DFT results

Task: estimate the DFT (r2SCAN) result for In₂AlS₄ (Fd-3m, cubic).
Answer: crystallographic density Dx 4.19 g/cc, energy relative to the most stable decomposition products 128 meV/atom, E_coh 3.69 eV per atom and DOS at the Fermi level 0.26 per eV per atom

Q: What does DFT (r2SCAN) give for ThCoBi (F-43m)?
A: The crystallographic density Dx is 11.56 g/cc, the energy relative to the most stable decomposition products is 61 meV/atom and the E_coh is 4.76 eV per atom.

Task: estimate the DFT (r2SCAN) result for Zr2RuRh5B (I4mm).
Answer: crystallographic density Dx 10.44 g/cc, energy relative to the most stable decomposition products 5 meV/atom, E_coh 6.48 eV per atom and DOS at the Fermi level 0.53 per eV per atom

Q: What does r2SCAN+D4 give for Y₂C electride (R-3m, rhombohedral)?
A: The crystallographic density Dx is 4.57 g/cc, the energy relative to the most stable decomposition products is -63 meV/atom and the DOS at the Fermi level is 0.41 per eV per atom.

Task: estimate the DFT (r2SCAN) result for Ni7Fe2S8 (R-3m).
Answer: crystallographic density Dx 5.00 g/cc, E_coh 4.33 eV per atom and DOS at the Fermi level 0.295 per eV per atom

Q: What does r2SCAN+rVV10 give for Zr₃OS₅ (Cm, monoclinic)?
A: The crystallographic density Dx is 3.81 g/cc, the energy relative to the most stable decomposition products is 91 meV/atom and the E_coh is 6.07 eV per atom.

Task: estimate the r2SCAN+D4 result for YBiAlTe₃ (P-3m1, trigonal).
Answer: crystallographic density Dx 5.61 g/cc and energy relative to the most stable decomposition products 70 meV/atom

Task: estimate the DFT (r2SCAN) result for LuYCo₄ (P-3m1, trigonal).
Answer: crystallographic density Dx 9.09 g/cc, energy relative to the most stable decomposition products 30 meV/atom, E_coh 4.70 eV per atom and DOS at the Fermi level 0.73 per eV per atom